Formula  Symmetry  Functional  Volume [Å^3/atom]
NbVW$_2$  #216  r²SCAN  15.7
SrMg3Cu2  P6/mmm  r²SCAN  21.9
ScPd$_6$Au$_5$  #71  r²SCAN  16.2
Na$_2$BaOsO$_5$  #71  r²SCAN  13.8
Y$_8$Ge$_5$S  #82  r²SCAN  24.2
Cs$_3$Na$_2$PuCl$_9$  #164  r2SCAN+rVV10  30.8
TlMo$_3$Se$_3$  #176  r2SCAN+rVV10  22.4
Y$_2$FeIr$_4$Ge$_3$  #115  r²SCAN  17.5
RbFeHfTe$_3$  #2  r2SCAN+rVV10  31.1
Sr$_2$Sb$_2$S$_5$  #14  r2SCAN+rVV10  27.9
Fe2V2O7  C2/m  r2SCAN+U  12.3
Na$_{10}$Mn$_2$O$_9$  #2  r2SCAN+U  14.2
Zr$_2$IrSi  #11  r²SCAN  18.7
Li2ZrI6  R-3  r2SCAN+rVV10  34.0
Sr$_8$Pd$_2$In  #12  r²SCAN  38.7
ScPt$_5$Ga  #123  r²SCAN  16.1
LiY$_3$S$_4$  #221  r²SCAN  20.7
ZrAu$_2$Zn$_3$  #191  r²SCAN  16.8
Fr$_3$MnO$_4$  #44  r2SCAN+U+rVV10  24.1
Mg$_2$CuAuSb$_2$  #6  r²SCAN  21.2
Ba$_2$TiVS$_6$  #164  r²SCAN  22.6
CsRbPbSe$_2$  #12  r2SCAN+rVV10  45.5
C12H15NO4S  P-1  r2SCAN+rVV10  9.7
Y$_3$Zn$_3$Ga$_2$  #63  r²SCAN  20.7